Hf2ZrTi2N5 [C2/m] by PBEsol -> volume per atom 10.7 Å3/atom